{"formula": "anatase TiO2 with 1 C for Ti in 16 formula units", "case": "stress-free, space group P1", "xc": "PBEsol", "remark": "not checked against measurements", "softest optical mode frequency at Γ (48 atoms per cell, LO-TO splitting not included) [1/cm]": 63, "highest zone-centre optical phonon frequency in the 48-atom cell without LO-TO splitting [1/cm]": 1532}
{"formula": "Ruddlesden-Popper-type Sr4Ti3O10 with zirconium substituting for 2 of the titanium atoms in 2 formula units", "case": "stress-free P21/c cell, most stable atomic arrangement found", "xc": "PBEsol", "remark": "not checked against measurements; the Ruddlesden-Popper cell can't hold tilts that may lower it", "softest optical mode frequency at Γ (34 atoms per cell, LO-TO splitting not included) [1/cm]": 62, "highest zone-centre optical phonon frequency in the 34-atom cell without LO-TO splitting [1/cm]": 814}
{"formula": "perovskite BaTiO3:Na,Ta (4 Na_Ba + 4 Ta_Ti per 8 f.u.)", "case": "single special quasi-random cell, stress-free bulk, Cc", "xc": "PBEsol", "remark": "not checked against measurements", "softest optical mode frequency at Γ (40 atoms per cell, LO-TO splitting not included) [1/cm]": 60, "highest zone-centre optical phonon frequency in the 40-atom cell without LO-TO splitting [1/cm]": 909}
{"formula": "16-formula-unit rock-salt MgO supercell with 1 Ti_Mg and 2 Li_Mg", "case": "stress-free I4/mmm cell, most stable atomic arrangement found", "xc": "PBEsol", "remark": "not checked against measurements", "softest optical mode frequency at Γ (32 atoms per cell, LO-TO splitting not included) [1/cm]": 204, "highest zone-centre optical phonon frequency in the 32-atom cell without LO-TO splitting [1/cm]": 652}
{"formula": "SrZrO3 (perovskite, 8 f.u.) with 1 Mg-for-Zr and 1 W-for-Zr substitutions", "case": "stress-free P-1 cell, most stable atomic arrangement found", "xc": "PBEsol", "remark": "not checked against measurements; its force constants are noisier than usual", "softest optical mode frequency at Γ (40 atoms per cell, LO-TO splitting not included) [1/cm]": 66, "highest zone-centre optical phonon frequency in the 40-atom cell without LO-TO splitting [1/cm]": 818}